When KAuSeS (Pmc21) is calculated with r²SCAN+D3(BJ) (remark: doubtful: it includes the strain energy of another functional's geometry), the enthalpy of mixing ΔH_mix from the P4/mbm end members KAuSe2 and KAuS2 is 3.048 meV per atom.